Task: estimate the r2SCAN+rVV10 result for the reaction Ge-Ge + NH3 → Ge-NH2 + H-Ge of one molecule with one Ge-Ge bond in a-GeSe (at one 2.5 Å bond picked for a low transition state, with the attacked Ge bonded to 4 Ge, and the leaving Ge to 3 Se and 1 Ge at angles of 92°, 93° and 148° to the bond, at the transition state) (remark: a learned potential made the glass; a higher saddle may lie on the way).
Answer: net atomic charge on the attacked Ge (Bader) 0.54 e, leaving Ge Bader charge 0.86 e, partial charge (Bader) on the molecule's N -1.31 e and transferred-H Bader charge 0.00 e

Task: estimate the r2SCAN+rVV10 result for the reaction Ge-S + H2 → Ge-H + H-S of one molecule with one Ge-S bond in a-GeS2 (before the molecule arrives, at one 2.25 Å bond selected for its low-energy transition state, attacked Ge coordinated to 4 S, leaving S to 2 Ge at 104° to that bond) (remark: a learned potential made the glass).
Answer: net atomic charge on the attacked Ge (Bader) 1.39 e and leaving S Bader charge -0.67 e